Crystal, Space group, System, Theory, Result
calcite-type CdCO3, -, +3% biaxial strain in the (0001) plane, RPBE, directionally averaged hole effective mass (harmonic mean) 2.041 m₀; total energy per atom referenced to zero strain 9.677 meV atom⁻¹; average in-plane stress (tensile positive) 4.035 GPa
ZnCdSeTe, No. 156, +1.5% biaxial strain in the (11-20) plane, GGA-PBE, a-axis length 4.397 angstrom; unit cell dimension c 7.257 angstrom; density 5.325 g/cm3; mean nearest-neighbor separation 2.596 angstrom; shortest bond length from Zn to its first coordination sphere 2.506 angstrom; longest center-to-vertex distance in the Zn coordination polyhedron 2.696 angstrom
Mg6CuSn, Amm2, +3% biaxial strain in the (001) plane, GGA-PBE, longest center-to-vertex distance in the Cu coordination polyhedron 3.404 angstrom; out-of-plane strain ε_⊥ for the (001) orientation -3.710 %
Ba3BVO7, No. 186, -, PBE+U, magnetization M 0.00 μ_B/atom